EuNi2P4(111) (Fddd), top layer Eu, then 2 P by r2SCAN -> outer atoms move out from slab middle (Eu) -0.28 Å
CuAuSn(110) (I4/mmm), top layer half a layer of Cu, then AuSn by r2SCAN -> outer atoms move out from slab middle (Cu) -0.57 Å
AgIn0.733Sc0.267O2 (R-3m), random alloy by r2SCAN -> formation energy -1.56 eV/atom
NbS2I2 (C2/m) by r2SCAN+rVV10 -> volume 29.0 Å³/atom
LaAs2 (P2_1/c), Sn at the As position, reduced coordinates (0.28, 0.62, 0.45), position 4e by r2SCAN+rVV10 with HSE06 band edges -> zero phonon line (electron capture at charge 0) 0.24 eV, relaxation energy (electron capture at charge 0) 0.13 eV, mean phonon energy (electron capture at charge 0) 15 meV, lower bound on the Huang Rhys factor (electron capture at charge 0) 8.2, classical barrier to nonradiative capture (electron capture at charge 0) 0.02 eV
Ca5Ag3(001) (I4/mcm), top layer 2 Ca, then CaAg2 by r2SCAN -> work function 2.88 eV
α-quartz SiO2 (P3221), C on O's site next to Ga on Si's site by PBE0 (remark: C_O–Ga_Si(+3) can rearrange into a lower defect; C_O–Ga_Si(+3) may not be converged; C_O–Ga_Si can rearrange into a lower defect; the host may rearrange around C_O–Ga_Si(+3)) -> binding energy (positive if they attract) (C_O(+2) + Ga_Si(+1) → C_O–Ga_Si(+3)) 6.18 eV
PbTe3(110) (P4/nmm), top layer PbTe3, then PbTe3 by r2SCAN+rVV10 -> tensile surface stress averaged over directions -0.4 N/m
BeO (P4_2/mnm), Ga at the Be position by r2SCAN with HSE06 band edges -> emission width at 300 K (hole capture at charge -1) 0.99 eV
zinc-blende GaAs, interstitial Be diffusion, q=+2 by RPA+ on r2SCAN's orbitals -> migration barrier (in all three dimensions) 0.76 eV
AuInS (P2_1/c), antisite In on the S sublattice by r2SCAN with HSE06 band edges (remark: further charges may be stable) -> emission width at 300 K (hole capture at charge +2) 0.22 eV
hexagonal La2O3 (P-3m1), N on O's site next to a vacancy of La by r2SCAN -> binding energy (positive if they attract) (N_O(0) + v_La(-3) → N_O–v_La(-3)) 0.08 eV, binding energy (positive if they attract) (N_O(-1) + v_La(-3) → N_O–v_La(-4)) -0.66 eV
NdScSb(001) (I4/mmm), top layer Nd, then Sb by r2SCAN+rVV10 (remark: 4f moments left out) -> moment within spheres of topmost atoms (Sc) 0.62 μB
MgNi2O3(O2) (Cmcm), (001) slab, top layer O, then Ni by r2SCAN -> surface energy 1.01 J/m2
bcc W, Ga–vacancy pair moving on the W sublattice by r2SCAN -> migration barrier (in all three dimensions) 2.22 eV, top of the highest hop in which the guest moves 0.29 eV, activation energy of diffusion 5.45 eV, vacancy formation energy 3.67 eV, solute-vacancy binding energy (positive if they attract) 0.44 eV
Sc2FeGe2(100) (C2/m), top layer Ge, then Sc and Ge by r2SCAN -> outer atoms move out from slab middle (Ge) -0.24 Å